Simulation summary

DFT (PBE) run on orthorhombic GeSi2O6 (Fdd2, #43) finished: total magnetic moment per atom = 0.00 μ_B/atom
DFT (r2SCAN) run on tetragonal TbAgS2 (P-421m, #113) (remark: 4f moments left out) finished: total magnetic moment per atom = 0.00 μ_B/atom